Computed values

Q: What does rev-vdW-DF2 give for the band of the O-H stretch of weakly hydrogen-bonded OH bonded to Si (one mode per cell) at the reacting site after the step Si-O-H* + HfCl4 → Si-O-HfCl3* + HCl (earlier: SiCl4 binds at O-H and loses Cl as HCl, then H2O replaces the grafted group's Cl with OH, releasing HCl (three times)) on hydroxylated α-cristobalite SiO<sub>2</sub>(101) (single silanols, 4.9 OH/nm²) (1.6 nm² cell) (remark: not checked against measurements; the product may have lower forms)?
A: The out-of-plane IR intensity per cell is 50 km/mol.